Within HISS+SOC, a two-dimensional structure of MgTeMoO6 (P21212) (1 layer) is found to have a CBM depth below vacuum of 4.5 eV. zinc-blende InSb (F-43m) was studied in optB86b-vdW, where its calculated ε(lowest unoccupied) − ε(highest occupied) equals 0.000 eV. The (100) surface of Zr2WGe2 (P4/mbm) (13.6 Å film) was studied in BLYP (remark: doubtful: it includes the strain energy of another functional's geometry), where its surface energy equals 1.5 J/m². Within r2SCAN+SOC, a neutral Se vacancy in CdZn2SeTe2 (C222) (24-atom cell, from the pure elements) (remark: doubtful: it includes the strain energy of another functional's geometry) is found to have a defect formation enthalpy ΔHf of 3.7 eV. The (111) surface of K2VBr6 (Fm-3m) (17.6 Å film) was studied in HSE (remark: doubtful), where its CBM depth below vacuum equals 5.2 eV. IrRhZnAl(110) (F-43m) (10.5 Å film) was studied in GGA-PBEsol, where its work function equals 4.9 eV. Within r²SCAN, Zn_In (site 1 of 5) in In7GaAs7Sb (Cm) (1 in 14) is found to have a calculated ε(lowest unoccupied) − ε(highest occupied) of 0.000 eV. Within HSE03, Hf2S3(010) (C2/m) (21.2 Å film) is found to have a near-Fermi-level density of states (DOS, window half-width ≈ 0.2 eV) of 0.286 states/eV per atom. Within LDA, neutral Ca_Al in CaAlF6 (Fm-3m) (32-atom cell) is found to have a near-Fermi-level density of states (DOS, window half-width ≈ 0.4 eV) of 1.231 states/eV per atom. The (110) surface of NiAsO4 (I41md) (13.2 Å film) was studied in HISS (remark: doubtful: it includes the strain energy of another functional's geometry), where its surface energy equals 0.7 J/m². Within MACE-MPA-0 (machine-learned potential), Mn2PAs(010) (Pmn21) (10.6 Å film) is found to have a surface energy of 1.5 J/m². A vanadium atom occupying a Ta lattice site (13-fold site) in Ta3Mn (P4/mmm) (1 in 24) was studied in HSE, where its near-Fermi-level density of states (DOS, window half-width ≈ 0.4 eV) equals 0.525 states/eV per atom. Co_Hg in β-mercuric sulfide (1 in 16) was studied in AM05 (remark: doubtful: it includes the strain energy of another functional's geometry), where its substitution energy E_sub equals 0.5 eV. CaTaIr(100) (P4/nmm) (8.9 Å film) was studied in r²SCAN, where its work function equals 3.6 eV. Within PBEsol+DMFT, TiPtAl (P63/mmc) is found to have a largest long-lived d-shell local moment in the paramagnetic state of 0.259 μB and a maximum instantaneous local moment of a d shell of 1.631 μB. praseodymium oxytelluride(101) (I4/mmm) (7.6 Å film) was studied in GGA-PBEsol, where its work function equals 2.2 eV. Ca3Ag3As2P (P-62m) was studied in MACE-MPA-0+D3(BJ) (machine-learned potential), where its formation energy per atom equals -0.8 eV/atom. Neutral V_Cd in Pb2CdTe3 (P-3m1) (24-atom cell) was studied in r²SCAN, where its average displacement of first-nearest-neighbor atoms away from the defect site equals 0.065 angstrom and its max. displacement of host atoms equals 0.153 angstrom. Within r2SCAN-L, aluminium monotelluride (Fm-3m) is found to have a near-Fermi-level density of states (DOS, window half-width ≈ 0.4 eV) of 0.430 states/eV per atom. SrHg3(0001) (P63/mmc) (7.6 Å film) was studied in GGA-PBEsol, where its surface energy equals 0.6 J/m². Sr4PoS3 (Pm-3m) was studied in r²SCAN, where its formation energy per atom equals -2.2 eV/atom. Within GGA-PBEsol, a slab cut parallel to the (001) plane of HfTaSi (about 7 Å thick (on the ordered crystal's own axes), with Ti for the outermost Hf) is found to have a near-Fermi-level density of states (DOS, window half-width ≈ 0.2 eV) of 0.714 states/eV per atom. Al_Co in IrCo2Ni (P4/mmm) (1 in 16) was studied in r2SCAN+rVV10, where its near-Fermi-level density of states (DOS, window half-width ≈ 0.4 eV) equals 0.830 states/eV per atom, its spin polarization P close to the Fermi level equals -43.99 %, its net spin magnetic moment per cell equals 41.83 μB and its maximum atom-resolved spin moment equals 2.134 μB. Within GGA-PBEsol, TlCuBiCl6 (C2) is found to have a bulk modulus B0 of 14 GPa. Within HSE, NaAgV2O4F4 (P2/c) is found to have a calculated widest band gap in the vicinity of the Fermi level of 3.111 eV and a calculated ε(lowest unoccupied) − ε(highest occupied) of 3.111 eV. Within GGA-PBEsol, Hf3Zr2C5(110) (I4/mmm) (6.9 Å film) is found to have a work function of 3.9 eV. As measured, BaWO4 (I41/a) has a = 5.614, c = 12.715 Å (tetragonal). scheelite-type BaWO4 (I41/a) was studied in r²SCAN, where its lattice constant a equals 5.653 angstrom and its lattice constant c equals 12.66 angstrom. Within HISS, Hf3Te2 (I4/mmm) is found to have a calculated E_gap of 0.0 eV. Within LDA, neutral V_Br in Ca3SbBr3 (Pm-3m) (28-atom cell) (remark: doubtful) is found to have a net spin magnetic moment per cell of 0.000 μB and a maximum atom-resolved spin moment of 0.000 μB. Within GGA-PBEsol, Zn_Pt in Hf6PtBi (Pm-3) (1 in 4) is found to have a near-Fermi-level density of states (DOS, window half-width ≈ 0.4 eV) of 0.791 states/eV per atom. Within GGA-PBEsol, neutral P_Zn in Eu3Cu2Zn2P4 (P-3m1) (33-atom cell) is found to have a near-Fermi-level density of states (DOS, window half-width ≈ 0.4 eV) of 1.781 states/eV per atom, a spin polarization P close to the Fermi level of 92.41 %, a net spin magnetic moment per cell of 62.04 μB and a maximum atom-resolved spin moment of 6.734 μB. Within GGA-PBEsol, neutral Rh_Mn in a sheet of RhMn3Te8 (36-atom cell, from the pure elements) is found to have a defect formation enthalpy ΔHf of -0.5 eV.